{"formula": "Si migration along the Si⁰-Si³⁺-O path at the Si(001)/SiO2 interface (model A, entry 1, Si-Si bond length 2.39 Å, Si-O-Si bond angle 118°)", "xc": "PET-MAD (a learned potential)", "energy of formation relative to the atom in the silicon crystal [eV]": 3.55, "reaction energy ΔE for the diffusion step [eV]": 0.779}
{"formula": "P hopping along Si³⁺-O-Si⁴⁺ at a thick Si(001)/SiO2 interface, model D (across 22: Si-O-Si 152°)", "xc": "PET-MAD (a learned potential)", "energy of formation relative to the atom in the silicon crystal [eV]": 3.66, "reaction energy ΔE for the diffusion step [eV]": 0.326}